| crystal | space group | functional | result |
|---|---|---|---|
| BaCeAgSeS2 | Cmcm | r2SCAN+rVV10 | zz component of the Se electric-field-gradient tensor in its principal axis system -10.4 ×10²¹ V/m²; asymmetry parameter η of the Se EFG tensor 0.42; zz component of the S electric-field-gradient tensor in its principal axis system 5.80 ×10²¹ V/m²; asymmetry parameter η of the S EFG tensor 0.08; magnitude of the S quadrupole coupling constant 9.74 MHz; position of the highest-frequency peak in the sulfur NQR spectrum 4.88 MHz |
| Li2CeN2 (lithium cerium nitride) | P-3m1 | r²SCAN | zz component of the Li electric-field-gradient tensor in its principal axis system -0.10 ×10²¹ V/m²; asymmetry parameter η of the Li EFG tensor 0.00; magnitude of the Li quadrupole coupling constant 0.097 MHz; position of the highest-frequency peak in the lithium NQR spectrum 0.048 MHz; zz component of the Ce electric-field-gradient tensor in its principal axis system 15.5 ×10²¹ V/m²; asymmetry parameter η of the Ce EFG tensor 0.00 |
| Sr2Hf3O8 (strontium hafnium oxide) | C2/m | r²SCAN | zz component of the Sr electric-field-gradient tensor in its principal axis system -4.96 ×10²¹ V/m²; asymmetry parameter η of the Sr EFG tensor 0.12; magnitude of the Sr quadrupole coupling constant 36.6 MHz; position of the highest-frequency peak in the strontium NQR spectrum 6.09 MHz |
| Ti6FeS2 (titanium iron sulfide) | P-62m | r²SCAN | zz component of the Fe electric-field-gradient tensor in its principal axis system 8.57 ×10²¹ V/m²; asymmetry parameter η of the Fe EFG tensor 0.00; zz component of the S electric-field-gradient tensor in its principal axis system -2.44 ×10²¹ V/m²; asymmetry parameter η of the S EFG tensor 0.00; magnitude of the S quadrupole coupling constant 4.09 MHz; position of the highest-frequency peak in the sulfur NQR spectrum 2.05 MHz |